r²SCAN+rVV10 with HSE06 band edges run on cadmium telluromolybdate in #113, Te_{Mo}, growth conditions giving the lowest defect formation energy finished: defect formation energy ΔHD,q (q = +2, EF = EV) = -0.98 eV, defect formation energy ΔHD,q (q = 0, EF = EV) = 1.21 eV, defect formation energy ΔHD,q (q = -1, EF = EV) = 4.28 eV, defect formation energy ΔHD,q (q = -2, EF = EV) = 6.48 eV
r²SCAN with HSE06 band edges run on copper niobium oxide (CuNb₃O₈) in #14, F_{O}, 4e site (0.15, 0.07, 0.45) (remark: further charges may be stable) finished: no. of unpaired e⁻ (charge +1) = 0.00, no. of unpaired e⁻ (charge 0) = 1
r²SCAN+rVV10 run on (0001)-oriented gallium(III) sulfide surface in #166, S-terminated, with Ga beneath finished: vertical relaxation of surface sulfur (negative towards the centre of the slab) = 0.00 Å
r2SCAN run on Ca-Ta-Rh compound CaTaRh₂ in #123, (001) face, terminated by a half-occupied layer of Ca, with Rh beneath finished: surface energy σ = 0.89 J/m2
r²SCAN+rVV10 run on β-GeSe2 in P21/c, (012) surface, ending in Se (out of GeSe) over Ge, 2 Se (out of GeSe3), 2 Se, Se, 2 Ge, GeSe (out of GeSe3), Se, GeSe2, Ge (out of GeSe) and Se, from the bulk band edges finished: ionization potential (IP) = 5.94 eV
r²SCAN+U+rVV10 run on Rb2CoCl4 in Pnma, (001) surface, ending in Rb over 2 Cl finished: surface energy σ = 0.18 J/m2
r²SCAN+rVV10 run on titanium vanadium sulfide (Ti₃VS₈) in #166 finished: layer exfoliation energy = 19.2 meV/Å^2, E_exfoliation = 63 meV atom⁻¹, exfoliation energy relative to a lower-energy bulk stacking = 22.1 meV/Å^2, monolayer density of states at the Fermi level = 0.29 per eV per atom, work function W of the 2D sheet = 6.05 eV
HSE06 run on Zn2GaO2N in Cmc21, O on N's site finished: E(0/1+) - E_VBM = 2.61 eV, E_CBM - E(0/1+) = 0.03 eV